orthorhombic Ta5NbN10 in Amm2 by r²SCAN → orientationally averaged effective hole mass (harmonic average) 0.555 mₑ, Γ-point frequency of the computational cell's topmost phonon branch 888.4 cm⁻¹, Ta3N5–Nb3N5 mixing energy (Cmcm endmembers as reference) 1.659 meV per atom
cubic ZrRuRhGa in F-43m by HISS → average volume per atom 15.1 Å³/atom
trigonal CMo2 in P-3m1 by HSE06 (remark: without LO-TO splitting) → top zone-centre optical mode 631 cm⁻¹
trigonal Ge3Si2C in P3m1, ε_biax = -1% in the (10-10) plane by HSE06 → calculated bandgap energy 0.00 eV
orthorhombic HZnOF in Pnma, +3% shear deformation between [100] and [010] by optPBE-vdW → elastic strain energy 0.798 meV per atom, shear stress component 0.852 GPa
SrZnO2 in R-3m by SevenNet-l3i5 (machine-learned potential) → E_f -2.00 eV per atom
monoclinic Mg2Hf2GeO8 in C2 by mBEEF → effective mass of electrons 0.84 mₑ
cubic NaLaAuP in F-43m by PET-OMat-S (machine-learned potential) → E_f -0.79 eV per atom
NbAuAl2 in P4/mmm by PBEsol → bulk elastic modulus 151 GPa
WIr4Al5 in P4/mmm by r²SCAN → average DOS within approximately ±0.2 eV of the Fermi level 0.386 states/eV per atom
MgHg2Te3 in Imm2 by HSE06 → lowest optical phonon frequency at Γ (imaginary shown as negative) 25.11 cm⁻¹
trigonal Cs2PbF6 in P-3m1, at a pressure of 3 GPa by r²SCAN+rVV10 → average volume per atom 17.6 Å³/atom